Within HSE12, Cd₂Sn₂As₂PSb [C2, #5] (remark: doubtful: it includes the strain energy of another functional's geometry) is found to have a ΔH_mix relative to Cd₂Sn₂As₃Sb (C2) and Cd₂Sn₂P₃Sb (C2) of -2.883 meV/atom.